triclinic Li8Sb2O9 (#2), ion: Li, by: vacancy, directions: 1
functional: r2SCAN (on a learned potential's structures, which DFT didn't relax again where its forces were small, with any size correction from that potential's own relaxations)
Li vacancy migration barrier along the lowest-energy path: 0.76 eV

monoclinic Li7Si2O6(AsO4) (#8), ion: Li, by: vacancy, directions: 1
functional: r2SCAN (on a learned potential's structures, which DFT didn't relax again where its forces were small, with any size correction from that potential's own relaxations)
Li vacancy migration barrier along the lowest-energy path: 0.78 eV